DFT results

amorphous SiO<sub>2</sub> surface with an OH density of 4.1 nm⁻², reaction O-H* + MoOF4 → O-MoOF3* + HF at a full inhibitor layer of (dimethylamino)trimethylsilane (bound by SiMe3(NMe2) + H* → SiC3H9* + C2H7N; 2.8 per nm²), less one molecule per cell,, 1.45 nm² cell | optB88-vdW//r2SCAN+rVV10 (remark: not checked against measurements; one patch of a glass that a learned potential made; the slab has a lower form) | TS energy relative to separated reactants: 0.16 eV | ΔE‡ (from the adsorbed state): 0.98 eV | ΔE<sub>TS</sub> = E<sub>TS</sub>(with inhibitor) − E<sub>TS</sub>(without inhibitor), best site on each surface: 0.70 eV | final-state energy with products adsorbed, relative to reactants at infinite separation: -0.57 eV | overall reaction energy, separated reactants to separated products: 0.09 eV